We ran DFT-LDA on a neutral Au-on-Mg antisite (Au_Mg) in Au4 Mg2 Sc1 Sr1 (R3̄m) (32 atoms per supercell) and found that its density of states within about 0.4 eV of the Fermi energy is 0.510 states/eV per atom.
We ran r²SCAN on a substitutional Sn impurity at the Ga site (Sn_Ga) (site 4 of 4) in Ga4 In3 P7 (R3m) (substitution level 1/12) and found that its theoretical energy separation between the highest filled and lowest empty states is 0.000 eV.
When Ba2SrAl2As4 (C2/m) is calculated with HSE, the shortest interatomic distance is 2.407 Å.
We ran TASK on a neutral Ag vacancy (V_Ag) in Ag2 Ca1 (Imma) (24 atoms per supercell) and found that its density of states within about 0.4 eV of the Fermi energy is 0.362 states/eV per atom.
We ran HISS on a (110)-oriented surface of Pb4 S5 Sn1 (I4/m) (film thickness 19.7 Å) and found that its theoretical direct band gap is 1.026 eV.
When a (110)-oriented surface of Ag1 Au2 Zn1 (P4/mmm) (film thickness 8.3 Å) is calculated with PET-OMat-S (machine-learned potential), the surface energy γ is 0.82 J m⁻².
We ran r²SCAN on a substitutional P impurity at the S site (P_S) in As1 La1 S1 (Pnma) (substitution level 1/8) and found that its unit-cell parameter a is 17.75 Å, its cell length b is 3.987 Å, its cell parameter along the c axis is 4.101 Å, its average distance from the impurity site to the 5 nearest atoms is 2.950 Å and its relative change in mean atomic volume is 0.496 %.
We ran r²SCAN on Al6 Ni1 Rh3 (P3m1) and found that its unit-cell parameter a is 4.119 Å, its cell parameter along the c axis is 10.14 Å, its calculated density is 5.902 g/cm³, its mean distance to the closest neighbouring atom is 2.488 Å and its shortest interatomic distance is 2.458 Å.